Computed values

orthorhombic K₂CuVSe₄ (Fddd, orthorhombic) by r2SCAN+rVV10 => shear modulus 9 GPa, Young's modulus 23 GPa
Co12Ni9Te4 (Pmm2) by r2SCAN => shear modulus 61 GPa, Young's modulus 153 GPa
rhombohedral Ag₂₄GaSi₇O₃₂ (R3, rhombohedral) by r2SCAN => shear modulus 24 GPa, Young's modulus 66 GPa
orthorhombic IrVO₄ (Cmcm, orthorhombic) by r2SCAN+U => shear modulus 52 GPa, Young's modulus 135 GPa